Calculated properties

When C replacing O in α-aluminum(III) oxide (q = +4, C relaxed into a vacancy–C_i-like complex, phonon–electron scattering omitted, n_def = 1 × 10^20 cm^-3, directional avg.) is calculated with r2SCAN + T-matrix and Boltzmann transport (remark: this method missed its lab check on dopants that give free carriers; the defect's scattering is probably a little low), the κ_lat at 300 K with the defect modeled as a pure force-constant perturbation is 25.5 W/m·K.
We ran HSE06 on Al,Sc-codoped polar orthorhombic (Pca2_1) Hf0.5Zr0.5O2 with Al on 6.25% and Sc on 6.25% of the cation sites and compensating vacancies on 3.12% of the O sites (zero stress, single Hf14Zr14Al2Sc2O62 SQS, single domain, axis 1 ∥ long axis, axis 3 ∥ P (fluorite reference)) (remark: not checked against measurements; a more distorted form of the stress-free polar phase is lower) and found that its stiffness tensor element c44 is 64 GPa, its stiffness tensor element c55 is 36 GPa and its stiffness tensor element c66 is 91 GPa.
We ran r2SCAN+rVV10 on wurtzite Zn0.67Mg0.33O with Sn on 2.08% of the cation sites and compensating vacancies on 2.08% of the cation sites (stress-free, one quasi-random Zn30Mg16SnO48 cell, single domain) (remark: this method missed its lab check; uncertain, as one strain is very soft; linear only in small strains) and found that its 31 component of the piezoelectric strain tensor d is -21.5 pm/V and its 15 component of the piezoelectric strain tensor d is -9.9 pm/V.
We ran r2SCAN+rVV10 on polar o-Hf0.5Zr0.5O2 with 12.5% of the cations replaced by Y and 3.12% of the O sites left vacant as compensation (zero pressure, single Hf14Zr14Y4O62 SQS realization, uniform (no nucleation or domain walls) switching via Pbcm with through-plane O displacement past the cations) and found that its volume per cation at the transition state is 33.71 Å³ and its theoretical band gap (at the transition state) is 3.71 eV.
When polar orthorhombic (Pca21) ZrO2 with Te on 12.5% of the cation sites (zero pressure, single Zr28Te4O64 SQS realization, uniform (no nucleation or domain walls) switching via Pbcm with through-plane O displacement past the cations) is calculated with LDA (remark: not checked against measurements), the energy barrier to polarisation reversal, ΔEb is 155.1 meV per formula unit, the relative energy of the reversed state (initial state = 0, dopants not redistributed) is -0.6 meV per formula unit and the Ps = ΔP/2 along the c axis is 73.5 μC/cm2.
We ran r2SCAN on polar orthorhombic (Pca21) Hf0.5Zr0.5O2 with Ce on 6.25% of the cation sites (clamped to the polar phase's (111) plane at +3% biaxial strain, in its own lowest orientation, one quasi-random Hf15Zr15Ce2O64 cell) (remark: not checked against measurements) and found that its total energy difference with respect to the Pca2_1 ferroelectric film is 0.0 meV per formula unit.
When the reaction [C6H5N]H* + MoOF4 → [C6H5N]MoOF3* + HF at a full inhibitor layer of aniline (bound by aniline → C6H6N* + ½ H2; 2.6 per nm²) on bare Mo(110) (1.54 nm² cell, gas at 10 Pa) is calculated with transition-state theory on r2SCAN+rVV10 (remark: not checked against measurements; each molecule is taken to wait as the bound ion; the adsorbed precursor is ionized, so this holds only at about one per cell; with estimated vibrations), the log10 of the net turnover frequency in s⁻¹ at 250 °C, neglecting competing reactions is -5.9, the log10 of the net turnover frequency in s⁻¹ at 400 °C, neglecting competing reactions is -2.0 and the log10 of the net turnover frequency in s⁻¹ at 550 °C, neglecting competing reactions is -0.9.
We ran binary-encounter-Bethe (BEB) theory on Hartree-Fock orbitals with an ωB97M-V threshold on gaseous CrCl (name: chromium monochloride) (remark: not checked against measurements; Hartree-Fock's electronic state may differ from DFT's) and found that its Maxwellian electron-impact ionization rate coefficient at Te = 2 eV is 3.8e-16 m³/s, its Maxwellian electron-impact ionization rate coefficient at Te = 3 eV is 2.5e-15 m³/s, its Maxwellian electron-impact ionization rate coefficient at Te = 5 eV is 1.4e-14 m³/s and its Maxwellian electron-impact ionization rate coefficient at Te = 10 eV is 6e-14 m³/s.
When gaseous Ga(MeCp)Me (name: methyl(methylcyclopentadienyl)gallium) is calculated with ωB97M-V//ωB97X-D3(BJ), the change in cation energy upon geometry optimization from the neutral structure is -1.59 eV and the energy change of the anion on optimisation from the neutral geometry to a rearranged minimum is -0.80 eV.
We ran RPBE//rev-vdW-DF2 on the reaction SiCl3N(C(CH3)(NCH(CH3)2))(CH(CH3)2)* → iPr-amd* + SiCl3* on Si-terminated NiSi2(111) (iPr-amd: N,N'-diisopropylacetamidinate) (remark: the saddle is mainly another motion than the bond's breaking) and found that its transition-state energy relative to the gas-phase reactant is 2.47 eV.
We ran ωB97X-D3(BJ) on gaseous Y(tBu)Cl2⁺ (doublet, cation of: (tert-butyl)dichloroyttrium) and found that its stockholder (Hirshfeld) charge on Y is 0.89 e, its t-butyl Hirshfeld charge is 0.55 e, its Hirshfeld (stockholder) charge of each Cl atom is -0.22 e, its Hirshfeld atomic spin population of yttrium is 0.12, its Hirshfeld spin population on the tert-butyl ligand is 0.86 and its Hirshfeld spin density on each chlorine atom is 0.00.
We ran r2SCAN on C_i diffusion in B4 zinc monoxide (path: the lowest for long-range travel within one plane, charge +4) (remark: a rival form or path lies close; not checked against measurements) and found that its lowest principal component of the activation elastic dipole tensor, transition state minus the orientation average of the ground state (positive if the crystal expands) is -5.5 eV, its intermediate principal component of the activation elastic dipole, saddle point minus orientation-averaged ground state (positive if it expands the crystal) is -2.6 eV and its largest principal value of the saddle-point elastic dipole tensor relative to the orientationally averaged ground-state dipole tensor (positive for lattice expansion) is 1.0 eV.